First-principles data

At the r2SCAN level, Ni2TiGe in P63/mmc shows a unscreened plasma energy of free electrons of 3.17 eV, a least unscreened plasma energy over polarisations of 2.05 eV, a lowest plasmon of 16.40 eV, a sunlight absorbed by an opaque piece of 47 %, a daylight through a 10 nm film of 16 % and a width of hyperbolic range of 0.03 eV.

At the r²SCAN+rVV10 level, Br3Cd2Cl4Cs3 in Immm, orthorhombic shows an energy above hull of 24 meV/atom, a cohesive energy of 3.00 eV/atom and a density of 4.19 g/cm³.

At the r2SCAN level, B7CoTa3 in Cmcm, orthorhombic shows a formation energy of -0.60 eV/atom.

At the r2SCAN level, recoil-free γ-ray resonance absorption by gadolinium-155 in Cu2GdSn2 in P4/nmm, tetragonal shows an isomer shift against a source in SmPd3 (Gd) of 0.69 mm/s, a quadrupole coupling (Gd) of 2.33 mm/s, a field gradient Vzz (Gd) of 5.29 ×10²¹ V/m² and a field gradient's asymmetry (Gd) of 0.00.

At the r²SCAN+U level, Magnéli phase O17Ti9 shows an elastic constant (C45) of 10.8 GPa, an elastic constant (C46) of 14.4 GPa and an elastic constant (C56) of -15.9 GPa.

According to r²SCAN+rVV10, C13H12MnN8 in P-1, triclinic has an electron effective mass of 22.00 m_e.

According to HSE06, AgCuSnTe3 in P2_1/m, monoclinic has a calculated band gap with spin-orbit coupling of 0.00 eV.

At the r2SCAN level, tellurium dioxide in Fdd2, orthorhombic shows a mean Bader charge (Te) of 2.41 e and a mean Bader charge (O) of -1.20 e.